DFT results

At the PBEsol level, In1 Ni4 (#74) shows a net magnetic moment μ of 0.17 μB per atom.
At the PBEsol level, Ag1 Cu2 O10 S2 (#12) (-3% uniaxial strain along [010]) shows an energy difference ΔE with respect to the unstrained lattice of 2.529 meV/atom and a σ<sub>uniaxial</sub> (tensile > 0) of -1.799 GPa.